* triclinic HgTeCl (space group No. 2), isolated sheet, 4 layers thick: LDA IP 5.5 eV
* (100)-oriented tetragonal MgTi2Ga2 surface (space group No. 127), d_slab = 10.4 Å: LDA (remark: doubtful: it includes the strain energy of another functional's geometry) surface energy γ 2.0 J/m^2
* tetragonal Hf3Nb2C3N2 (space group No. 139): r2SCAN volume 12 A^3/atom
* Ti3CN2 (space group P4/nmm), neutral C vacancy, 48-atom cell: MS-B86bl DOS within ~0.4 eV of E_F 0.350 states/eV per atom